Simulation summary

InLuPd4 (F-43m), using the LuCu4In cell parameters / HSE06 / electronic DOS in a window of about ±0.2 eV centered on the Fermi energy: 0.401 states/eV per atom
Heusler InPd2Sc (Fm-3m) / r2SCAN / lowest q = 0 optical phonon frequency ν_opt (minus sign if imaginary): 93.17 cm-1
P2Pt3 (P-4m2) / LDA (remark: doubtful: it includes the strain energy of another functional's geometry) / enthalpy of formation: -0.28 eV per atom
Ti6PtGa (Pm-3) / LDA / electronic DOS in a window of about ±0.2 eV centered on the Fermi energy: 1.318 states/eV per atom
AlAsPSc (P3m1) / LDA / calculated band gap: 1.32 eV
CrIr3Mn3V (P-6m2) / r2SCAN-L / volume per atom: 12.6 A^3/atom
O6SbScSr2 (C2/m) / HSE06 / calculated smallest direct gap: 5.682 eV
ordered GaP0.25As0.25Sb0.5 (Pmm2), +1.5% [010] uniaxial strain / SevenNet-0+D3(BJ) (machine-learned potential) / E_strain: 0.907 meV/atom / stress along the uniaxial loading direction (positive for tension): 0.776 GPa